DFT results

With DFT-r2SCAN, we obtain for YTa$_{2}$N$_{4}$ (space group Cmcm) an E$_{f}$ of -1.57 eV atom⁻¹. Calculations on the TiN (100) (Fm$\bar{3}$m)/SiC (110) (F$\bar{4}$3m) interface with r2SCAN+rVV10 with HSE06 band edges (remark: this method failed a lab check: a barrier's change between two metals on one substrate) yield an electron barrier height of 0.528 eV and a hole barrier height of 1.70 eV.